First-principles data

La3Si2O8F [C2/c, monoclinic], T = 300 K; DFT-r2SCAN; lattice thermal conductivity (a) 2.0 W/(m K); lattice thermal conductivity (b) 2.3 W/(m K); lattice thermal conductivity (c) 2.5 W/(m K)
rutile FeF2 [P42/mnm], at 300 K; r2SCAN+U; lattice thermal conductivity (a) 8.0 W/(m K); lattice thermal conductivity (b) 8.0 W/(m K); lattice thermal conductivity (c) 11 W/(m K)